First-principles data

Within RPBE//rev-vdW-DF2, adsorbed CH3 on Ru(0001) with preadsorbed PF3 at 2.9 per nm² (1.02 nm² of surface per periodic cell) (remark: the same calculation in rev-vdW-DF2 missed its lab check on clean surfaces) is found to have an adsorption energy, with more negative values meaning stronger binding of -1.72 eV and a shift in adsorption energy vs. the clean surface (positive if weaker) of 0.06 eV.
B on the Ga site in corundum-type gallium(III) oxide (q = +4, with off-site relaxation of the boron atom) was studied in HSE06 (partly with r²SCAN force constants) + T-matrix (remark: not checked against measurements; the defect's scattering is probably a little low; a charged defect's resonance can depend on the cell's size; rough, as an atom is too loosely held to be harmonic), where its lowest resonant phonon-scattering frequency, sharp or broad, from the scattering phase shifts equals 1.1 THz.
Within binary-encounter-Bethe (BEB) theory on G0W0 levels//ωB97X-D3(BJ), gaseous SiO2 (name: silicon dioxide) (remark: not checked against measurements) is found to have an electron impact energy at maximum σ_ion of 87 eV.
Within r²SCAN ΔSCF, vanadium (V, which isn't a vacancy) on Si's site next to interstitial F in 4H-SiC in P63mc (4H polytype, charge +2, on the Si site with 4 C at 1.88 to 1.89 Å, atom: F with 1 C at 1.46 Å and 1 V at 1.88 Å, part of the defect) (remark: such values missed their lab check, which had only other elements) is found to have a ΔEB(F 1s) relative to F_C (q = +1) of -0.17 eV, an initial-state term of ΔEB(F 1s) (reference: F on the C site, defect charge +1) of 0.03 eV and a final-state component of the F 1s CLS (vs. F_C with q = +1) of -0.20 eV.